Simulation summary

[transition-state theory on optB88-vdW//r2SCAN+rVV10] amorphous SiO2 with 4.1 OH per nm², HfCl4 adsorbed on a full inhibitor layer of CF3COOH (bound by CF3COOH + OH* → C2O2F3* + H2O; 3.4 per nm²), 1.45 nm² cell (remark: not checked against measurements; one patch of a glass that a learned potential made; the slab has a lower form; with estimated vibrations): Arrhenius activation energy of molecular desorption (250 °C) = 0.74 eV, log10 of the rate constant of molecular desorption in s⁻¹ (150 °C) = 9.1, log10 of the rate constant of molecular desorption in s⁻¹ (250 °C) = 10.8, log10 of the rate constant of molecular desorption in s⁻¹ (350 °C) = 11.9
[transition-state theory on optB88-vdW//r2SCAN+rVV10] amorphous Si3N4 with 4.3 NH2 and 4.3 NH per nm², benzenethiol adsorbed, 1.16 nm² cell (remark: not checked against measurements; one patch of a glass that a learned potential made; the slab has a lower form): Arrhenius activation energy of molecular desorption (250 °C) = 0.80 eV, log10 of the rate constant of molecular desorption in s⁻¹ (150 °C) = 7.7, log10 of the rate constant of molecular desorption in s⁻¹ (250 °C) = 9.5, log10 of the rate constant of molecular desorption in s⁻¹ (350 °C) = 10.7, log10 of the rate constant of molecular desorption in s⁻¹ (450 °C) = 11.6